{"formula": "ordered Mg₀.₈₇₅Zn₀.₁₂₅", "sg": "P6̄m2", "case": "-0.5% uniaxial strain parallel to [11̄00]", "xc": "HSE12s", "calculated E_g [eV]": 0.00}
{"formula": "Fe₇Co₂Al₃", "sg": "Cm", "xc": "DFT (PBEsol)", "calculated E_g [eV]": 0.00}
{"formula": "ordered Sr₀.₅Ca₀.₅Bi₃", "sg": "Amm2", "xc": "r2SCAN meta-GGA", "calculated E_g [eV]": 0.00}
{"formula": "ordered Sb₂Se₀.₂₅S₁.₂₅Te₁.₅", "sg": "Pm", "xc": "HSE06+D3(BJ)", "calculated E_g [eV]": 0.41}